DFT results

MnCO3 [P2/c, #13] / r2SCAN+U and HSE06 / wavenumber of the most intense infrared band 1405 cm^-1 / maximum IR mode intensity 1685 km/mol / sum of IR intensities 4045 km/mol / frequency of the highest polar LO mode 1609 cm^-1
SrCaLaBiO6 [Pc], at 300 K / r²SCAN / ω at 50% κph accumulation (100 nm grains) 52 cm^-1 / ω at 90% κph accumulation (100 nm grains) 141 cm^-1
Bi4Se3S3 [Pmc21, #26], 300 K / r2SCAN+rVV10 / 50% thermal conductivity accumulation frequency 25 cm^-1 / 90% thermal conductivity accumulation frequency 85 cm^-1
MgHg4S5 [I-4m2, #119] / r2SCAN+rVV10 and r2SCAN / average electronic contribution to the dielectric constant 8.32